Computed values

r²SCAN+rVV10 run on half-Heusler LiMgBi (F-43m) finished: electron density of states mass = 0.082 m_e, effective density of conduction states at 300 K = 5.9e+17 per cm³, distance to the next conduction band = 2.35 eV, hole mass = 0.40 m_e, hole density of states mass = 1.6 m_e, effective density of valence states at 300 K = 5.1e+19 per cm³
r²SCAN+rVV10 run on thallium mercury neptunium chloride (Tl₂HgNpCl₆) (No. 146) finished: electron density of states mass = 18 m_e, effective density of conduction states at 300 K = 2e+21 per cm³, distance to the next conduction band of its spin = 0.01 eV, distance to the conduction bottom of the other spin = 0.46 eV, hole mass = 5.0 m_e, hole density of states mass = 3.6 m_e
r²SCAN+rVV10 run on C5H4ClNO2 (P21/c) finished: electron density of states mass = 2.2 m_e, effective density of conduction states at 300 K = 8e+19 per cm³, distance to the next conduction band = 0.00 eV, hole mass = 4.0 m_e, hole density of states mass = 8.7 m_e, effective density of valence states at 300 K = 6.5e+20 per cm³
DFT (r2SCAN) run on Na8HfP4 (Fd-3m) finished: electron density of states mass = 0.57 m_e, effective density of conduction states at 300 K = 1.1e+19 per cm³, distance to the next conduction band = 0.29 eV, hole mass = 1.7 m_e, hole density of states mass = 3.1 m_e, effective density of valence states at 300 K = 1.4e+20 per cm³
DFT (r2SCAN) run on strontium zirconium oxide (Sr₄Zr₃O₁₀) (No. 61) finished: electron density of states mass = 0.93 m_e, effective density of conduction states at 300 K = 2.2e+19 per cm³, distance to the next conduction band = 0.00 eV, hole mass = 7.2 m_e, hole density of states mass = 13 m_e, effective density of valence states at 300 K = 1.1e+21 per cm³
r²SCAN+U run on chromium vanadium oxide (CrV₅O₁₂) (No. 5) finished: electron density of states mass = 1.2 m_e, effective density of conduction states at 300 K = 3.2e+19 per cm³, distance to the next conduction band of its spin = 0.29 eV, distance to the conduction bottom of the other spin = 0.70 eV, hole mass = 13 m_e, hole density of states mass = 12 m_e
r²SCAN+rVV10 run on C₁₃H₁₅N₃S (No. 9) finished: electron density of states mass = 5.2 m_e, effective density of conduction states at 300 K = 2.9e+20 per cm³, distance to the next conduction band = 0.00 eV, hole mass = 22 m_e, hole density of states mass = 13 m_e, effective density of valence states at 300 K = 1.1e+21 per cm³
DFT (r2SCAN) run on yttrium silver cadmium fluoride (YAgCdF₆) (No. 102) finished: electron density of states mass = 0.56 m_e, effective density of conduction states at 300 K = 1.1e+19 per cm³, distance to the next conduction band = 1.18 eV, hole mass = 7.0 m_e, hole density of states mass = 22 m_e, effective density of valence states at 300 K = 2.7e+21 per cm³